First-principles data

At the PBE level, the (100) surface of monoclinic GaAlO3 (C2/m) (5.8 Å film) (remark: doubtful: it includes the strain energy of another functional's geometry) shows a surface energy of 0.6 J/m2.
At the r²SCAN level, trigonal titanium(IV) oxide (TiO₂) (P3₁21, no. 152) shows a lattice constant a of 5.710 Å and a lattice constant c of 6.273 Å.
At the r²SCAN level, a neutral As vacancy (VAs) in aluminium arsenide (AlAs) (32-atom cell) shows a largest spin moment on one atom of 0.050 μB.
According to PBEsol, AlIn3As4 (P-43m) has an energy of formation of -0.2 eV/atom.